HSE06 on r²SCAN geometries predicts that an O atom (bonded to 2 In and 1 Ga; 2.83 Å from the defect) at interstitial H (charge -1; as H on metal; nearest metals In at 1.9 Å, In at 2.0 Å, In at 3.6 Å, In at 3.7 Å and In at 3.7 Å) in a-InGaZnO$_{4}$ (low density, 5.53 g/cc) (remark: such values missed their lab check; a learned potential made the glass; usually not the lowest form at this charge) has a quadrupole coupling C_Q of ¹⁷O of 4.68 MHz.